Relaxed structures from a DFT study of the aqueous cleavage of the Al-As bond of AlCl2(H2O)-AsH2 (a cluster model of AlAs) by water; 3 further explicit waters, hydrolysis

They can include metastable forms and fragments. Learned potentials proposed many of the starting structures.

The reactants' complex (1 Al, 1 As, 2 Cl, 12 H and 5 O atoms, singlet), relaxed in B3LYP-D4 in a continuum of water:
21
pbc="F F F"
O -0.349 -0.028 -1.741
Al 1.28 -0.862 -1.826
Cl 0.855 -2.727 -2.868
Cl 2.481 0.438 -3.095
As 2.199 -1.05 0.43
O -1.832 -0.02 2.053
O -0.298 2.384 -0.815
O 0.407 1.578 1.707
O -2.18 -1.188 -0.361
H -1.088 -0.513 -1.22
H -0.358 0.94 -1.416
H 1.505 -2.366 0.761
H 3.507 -1.716 0.024
H -1.029 0.55 2.001
H -1.658 -0.636 2.781
H -1.17 2.808 -0.795
H -0.062 2.217 0.13
H 1.155 0.962 1.568
H 0.692 2.184 2.409
H -1.997 -2.137 -0.284
H -2.06 -0.819 0.556

The products' complex (1 Al, 1 As, 2 Cl, 12 H and 5 O atoms, singlet), relaxed in B3LYP-D4 in a continuum of water:
21
pbc="F F F"
O -0.734 0.6 0.12
Al 1.037 0.887 -0.069
Cl 1.775 1.482 1.874
Cl 1.996 -0.956 -0.681
As 1.224 -2.789 2.671
O -1.622 -0.963 1.972
O 1.138 2.133 -1.28
O -0.496 1.978 -3.431
O -2.236 0.556 -1.95
H -1.098 -0.005 0.853
H -1.366 0.578 -0.69
H 1.72 -3.81 1.658
H 2.58 -2.117 2.82
H -0.861 -1.518 2.25
H 0.163 2.046 -2.689
H 2.011 2.477 -1.516
H -1.876 -0.47 2.769
H 1.428 -3.715 3.863
H -0.054 1.457 -4.118
H -1.679 1.078 -2.591
H -3.05 1.071 -1.833

An intermediate (1 Al, 1 As, 2 Cl, 12 H and 5 O atoms, singlet), relaxed in B3LYP-D4 in a continuum of water:
21
pbc="F F F"
O -1.11 0.101 0.232
Al 0.643 0.919 0.507
Cl 0.136 1.336 2.69
Cl 2.902 1.238 0.761
As 1.2 -1.802 1.478
O -2.439 2.226 -0.682
O -0.688 -1.909 -1.559
O 1.099 0.062 -1.22
O 0.164 2.48 -0.242
H -1.163 -0.679 -0.37
H -1.783 0.768 -0.081
H 1.945 -2.819 0.63
H 0.1 -2.748 1.924
H 2.062 -1.965 2.715
H -2.971 2.695 -0.021
H -0.494 -2.806 -1.242
H 2.041 -0.148 -1.33
H -1.5 2.541 -0.544
H 0.579 -0.74 -1.489
H -1.2 -2.019 -2.376
H 0.477 3.269 0.219

A reactant or product on its own (2 H and 1 O atoms, singlet), relaxed in B3LYP-D4 in a continuum of water:
3
pbc="F F F"
O 0.154 0.017 0.367
H -0.616 0.493 0.02
H 0.462 -0.51 -0.387
